First-principles data

formula  system  theory  remark  result
Ta(110)/Cu(111) bcc/fcc interface  energetically best of 3 small realizations, bottom/top, coincidence cell of 10:14 surface cells, strained by ≤ 1.6%, close-packed directions 9° apart, ≈25% of atoms swapped at random between the two planes in contact  r²SCAN  the mixing is imposed, and needn't be stable  net Bader charge per area of the lower Ta 7.5 e/nm²; net Bader charge per area of the upper Cu -7.5 e/nm²
the bcc Ta(110) / bcc Mo(110) junction  listed from the bottom up, strained by up to 2.4%, close-packed rows parallel  r²SCAN  an idealized interface  net Bader charge per area of the lower Ta 2.3 e/nm²; net Bader charge per area of the upper Mo -2.3 e/nm²